Calculated properties

Formula  System  Theory  Remark  Average In 3d chemical shift at 32 indium sites from the mean indium binding energy in the defect-free film [eV]  min. ΔBE(In 3d) (32 In sites, vs. mean In BE of the defect-free film) [eV]  In 3d binding energy minus its mean over In atoms in the defect-free film, highest of 32 sites where the atom in question is In [eV]  Average In 3d binding energy shift of the 5 In atoms coordinated by 3 O, with respect to the In average in the defect-free film [eV]  In 3d XPS binding energy shift from the indium average of the defect-free film, mean of the 8 sites coordinated to 3 O and 1 H [eV]  Average In 3d binding energy shift of the 16 In atoms coordinated by 4 O, with respect to the In average in the defect-free film [eV]
a-InZnO (In:Zn = 2:1)  metal with a share of the trapped electrons at an O vacancy holding one H (charge -1; with two electrons trapped on metals)  r²SCAN ΔSCF  not checked against measurements; a learned potential made the glass; without the cell's charged background, about 0.2 eV higher per unit of positive charge; most sites may ionize in a larger cell; some sites aren't minima in HSE06; some sites include a lasting rearrangement of the glass; most sites are probably less stable than at charge +1  -0.31  -0.70  0.12  -0.36  -0.20  -0.30